Computed values

| formula | case | method | remark | result |
|---|---|---|---|---|
| reaction SiI* → I* + Si* on Si-terminated ZrSi2(021) (axes c < a < b) | - | r2SCAN+rVV10//rev-vdW-DF2 | the same calculation in rev-vdW-DF2 missed its lab check | activation barrier relative to the adsorbed reactant 0.49 eV |
| the gas-phase reaction HfCpCl3 + Si(OH)2(OSiH3)2 → Hf(OSi(OH)(OSiH3)2)CpCl2 + HCl | second reactant: a molecular model of a geminal silanol; surface modeled: silica | transition-state theory with Eckart tunneling on PBE0-D3(BJ)//ωB97X-D3(BJ) | not checked against measurements; overstated, as the saddle lies below the reactants | log10 of the high-pressure-limit rate constant (cm³ molecule⁻¹ s⁻¹) at 100 °C -17.2; log10 of the high-pressure-limit rate constant (cm³ molecule⁻¹ s⁻¹) at 200 °C -17.3; log10 of the high-pressure-limit rate constant (cm³ molecule⁻¹ s⁻¹) at 300 °C -17.4; log10 of the high-pressure-limit rate constant (cm³ molecule⁻¹ s⁻¹) at 400 °C -17.4 |
| one Li atom on free-standing monolayer 1T-PtSe2 with two Se vacancies, one in each face and as close as they can be | - | HSE06+rVV10 on r2SCAN+rVV10 geometries | the same calculation in r2SCAN+rVV10 missed its lab check | E_bind at the most favourable binding site, free-atom reference, positive when bound 3.12 eV; lowest-energy-site energy with respect to an adatom on the pristine monolayer -1.12 eV |
| a-SiO2 slab with 4.1 surface OH per nm² | reaction O-H* + MoO2Cl2 → O-MoO2Cl* + HCl at a full inhibitor layer of butylphosphonic acid (bound by BuPO3H2 + OH* → PC4H10O3* + H2O; 3.4 per nm²), surface cell area 1.45 nm², p = 10 Pa | transition-state theory on r2SCAN+rVV10 | not checked against measurements; an unconfirmed saddle; one patch of a glass that a learned potential made; the slab has a lower form; with estimated vibrations | log10 of the attempt frequency for reaction from the adsorbed state in s⁻¹ at 400 °C 13.2; log10 of the first-order rate constant for reaction of the adsorbed species, in s⁻¹, at 400 °C -2.6 |